In on Ga's site next to Ti on Ga's site in beta-Ga2O3 (space group C2/m) (charge +1, on the Ga site with 6 O at 1.94 to 2.07 Å) was studied in r²SCAN (remark: such values missed their lab check, which had only other elements), where its Ga 2p BE shift vs. defect-free bulk in the initial-state approximation (single atom 4.6 Å from the defect centre, higher-valued of 2 environments at this distance) equals 0.46 eV.
A Ga atom (bonded to 4 O; to 5 O without the defect; 2.28 Å from the defect) at an O vacancy holding two H (charge +2; as one H on metal and a hydroxyl; the missing O was bonded to 2 In and 2 Ga; nearest metals Ga at 2.0 Å, In at 2.3 Å, Ga at 2.3 Å, In at 3.0 Å and In at 3.3 Å) in non-crystalline In-Ga oxide of metal composition In:Ga = 1:1 was studied in LAK on r²SCAN geometries (remark: such values missed their lab check; a learned potential made the glass; the sign means little, as η is near 1), where its ⁷¹Ga quadrupolar coupling constant C_Q equals 18.1 MHz.
Within transition-state theory on RPBE//r²SCAN+rVV10, the ligand transfer F* + SnCl2 → Cl* + SnFCl, which hands Cl to a top Si atom (originally bonded to 3 O and 1 F) on F-covered α-cristobalite SiO2(101), 4.9 F per nm² (1.63 nm² slab cell) (remark: r2SCAN+rVV10 missed its lab check on barriers; a lower path may exist) is found to have a common logarithm of the reaction frequency per free site in s⁻¹ at 150 °C, gas supplied at 1 Torr of -16.9, a common logarithm of the reaction frequency per free site in s⁻¹ at 250 °C, gas supplied at 1 Torr of -13.5 and a common logarithm of the reaction frequency per free site in s⁻¹ at 350 °C, gas supplied at 1 Torr of -11.2.
Within RPBE on rescaled r²SCAN geometries, an added oxygen atom in amorphous Hf41Si11N48 (energetically most favourable site in one cell, with hafnium neighbours 2.05, 2.05 and 2.18 Å away, ZPVE omitted) (remark: not checked against measurements; a most stable site has a host atom moved to another place, and a lower one may have been missed; a learned potential made the glass) is found to have a solution energy per atom at the most stable site relative to triplet O2 gas of -4.70 eV.
Ge migration by the vacancy mechanism in NbSi2 (space group P6222) (on Si's site, paired with a vacancy of Si) was studied in r²SCAN, where its germanium Bader net charge in the minimum-energy state equals -0.50 e, its local magnetic moment on Ge in the most stable configuration equals 0 μ_B, its defect-induced volume change upon relaxation, lowest-energy state equals 1.0 Å3, its d_min(Ge-Nb) in the lowest-energy configuration equals 2.61 Å and its d_min(Ge-Si) in the lowest-energy configuration equals 2.63 Å.
Within r²SCAN molecular dynamics, a recoiling Te atom in Sb2Te3 (tetradymite structure, bonded to 6 Sb, 140-atom cell at 0 K, at r2SCAN+rVV10's lattice, kicked about 3° off [0001], 48° from pointing at a bonded neighbour, on a line that passes 2.4 Å from the Sb atom 2.1 Å ahead) (remark: not checked against measurements) is found to have a threshold displacement energy for any permanent damage of 10.4 eV and a TDE for Frenkel pair production (PKA or any other atom) of 10.4 eV.
Within PBEsol on rescaled r²SCAN geometries, a free-standing 4.09 nm thick (110) film of WSi2 (space group I4/mmm) (18 atomic layers) (remark: not checked against measurements) is found to have an excess energy with respect to bulk at 0 K of 0.105 eV per atom and an excess energy per unit nominal surface area at 0 K of 2.56 J/m^2.
A free-standing 2.33 nm thick (110) film of AlOs (space group Pm-3m, #221) (11-layer slab at 300 K, current in the [001] direction) was studied in PBEsol on rescaled r²SCAN geometries (remark: not checked against measurements), where its ballistic conductance per unit width equals 35.2 G₀/nm, its area-normalized ballistic conductance equals 1.17 ×10¹⁵ S/m², its per-area ballistic conductance ratio (G/A)/(G/A)_bulk equals 0.926 and its σ/σ_bulk (same constant τ) equals 0.756.
Within ωB97M-V//r²SCAN+rVV10, the reaction AlCl3* → Al vacancy + AlCl3(g) at a top Al atom (originally bonded to 6 F) on six-coordinate site of α-AlF3(01-12) (1.92 nm² slab cell) (remark: not checked against measurements; a state may be metastable) is found to have a desorption energy of the volatile etch product of 3.79 eV.
Within r²SCAN with half a core hole, an O atom (neighbours Ga at 1.88 Å (which has 5 O), In at 2.08 Å (6 O), In at 2.22 Å (6 O)) in amorphous In-Ga-Zn-O (In:Ga:Zn = 4:2:3) (no defects, quench #5, broadening = 1 eV, energy calibrated to expt. ZnO peak) (remark: such values missed their lab check; a learned potential made the glass) is found to have an O K-edge absorption onset at a cross section of 0.25 Mb of 531.37 eV, an O K-edge XAS centroid (528–548 eV) of 538.59 eV, an oxygen K-edge absorption peak energy (1st of 2 peaks) of 533.4 eV and a photon energy of O K-edge absorption peak 2 of 2 of 539.0 eV.
Within r²SCAN, Hf on Y's site next to interstitial O in cubic Y2O3 (space group Ia-3) (charge +1, C1 symmetry, atom: the defect's O, with 1 O, 1 Hf and 2 Y as neighbours) is found to have a largest wavenumber from the one-atom partial Hessian (rest of the lattice frozen) of 687 cm⁻¹, a second-highest vibrational wavenumber from the single-atom partial Hessian (all other atoms frozen) of 476 cm⁻¹ and an Einstein-oscillator wavenumber ν̃_E for one atom vibrating along its axis of smallest force constant in an otherwise rigid lattice of 291 cm⁻¹.
Within r²SCAN on HSE06 geometries, the Al_Hf–Cu_i center in m-hafnium dioxide (charge -1, spin 1/2, about C1 symmetry, nucleus: O with 4 Hf at 2.13 to 2.28 Å, 3.04 Å from the atom with the most spin) (remark: this charge is never the stable one; in a test radical the isotropic part was over 25% off the all-electron value) is found to have a ¹⁷O isotropic hyperfine coupling constant of -16.7 MHz and an A_dip(¹⁷O) (A∥ = A_iso + 2A_dip) of -6.97 MHz.
the reaction Co(acac)3* → Co(CH3C(O)CHC(CH2)O)(acac)2* + H* on Co/Si-terminated CoSi(100) precovered with 20.5 Co per nm² (1.56 nm² cell, acac: acetylacetonate) was studied in r²SCAN+rVV10//rev-vdW-DF2 (remark: the same calculation in rev-vdW-DF2 missed its lab check on clean surfaces' barriers; the energy of spin polarization is rev-vdW-DF2's; the slab's lower magnetic state isn't used), where its barrier height from the adsorbed reactant to the transition state equals 0.08 eV and its apparent activation energy relative to the gas-phase reactant equals -3.94 eV.
Within binary-encounter-Bethe (BEB) theory on G0W0 levels//ωB97X-D3(BJ), gaseous GeF4(PH3) (name: tetrafluoro(phosphine)germanium) (remark: not checked against measurements) is found to have a σ_ion (total, electron impact, 12 eV) of 0.0112 Å², a σ_ion (total, electron impact, 15 eV) of 0.274 Å², a σ_ion (total, electron impact, 20 eV) of 2.21 Å², a σ_ion (total, electron impact, 30 eV) of 5.94 Å², a σ_ion (total, electron impact, 50 eV) of 9.66 Å² and a σ_ion (total, electron impact, 70 eV) of 11.0 Å².
the reaction Ti(HN(CH3)2)CpN* → TiCpN* + HN(CH3)2* on N/Ti-terminated TiN(100) was studied in harmonic transition-state theory on r²SCAN+rVV10//rev-vdW-DF2 (remark: the same calculation in rev-vdW-DF2 missed its lab check on barriers; a lower minimum than the products' lies just after the saddle), where its 300 °C reverse rate constant per site at unit coverages, log10(k/s⁻¹) equals 2.0.
An O atom (in HO2; bonded to O, and to Si of the surface) of reacted O2 (turned into HO2 (with H from the slab, on Si)) on β-Si3N4(0001) with 6.0 Si-H and 6.0 NH per nm² (coverage 0.67 × 10¹⁴ cm⁻²) was studied in r²SCAN ΔSCF on r²SCAN+rVV10 geometries (remark: its lab check passed, but had no case like this; other products may be lower; less sure, as electrons probably drifted into a level that the hole pulls down), where its O 1s BE (vs. E_vac of the adsorbate-free surface, one-point calibration to experiment) equals 537.20 eV.